Calculated properties

MoS₆TiW (P3m1)
functional: GFN1-xTB (tight binding)
remark: doubtful: it relaxed to a cell whose proportions differ from the given one's by over 8%
density of states within about 0.4 eV of the Fermi level: 0.378 states/eV per atom
shear modulus (Hill average): 25.51 GPa
Young's modulus (Hill average): 66.61 GPa
elastic constant C11: 163.9 GPa
elastic constant C12: 46.70 GPa
elastic constant C13: 15.33 GPa